Computed values

compound  symmetry  case  theory  remark  formation energy E_f [eV]
Ta2NbWS8  P3m1, #156  neutral tungsten-site vacancy, 48-atom cell, from the pure elements  rVV10  -  5.33
MoPAs  C2/m  neutral Mo-on-As antisite, 36-atom cell, from the pure elements  MACE-MPA-0 (machine-learned potential)  -  1.55
TiNb15  Pm-3m, #221  neutral niobium-site vacancy (site 4 of 4), 32-atom cell, Nb-rich  HSE06  doubtful: it includes the strain energy of another functional's geometry  2.64
Ir3B2  Fdd2, #43  neutral iridium-site vacancy (site 2 of 2), 30-atom cell, B-rich  PET-OMAD-S (machine-learned potential)  -  1.95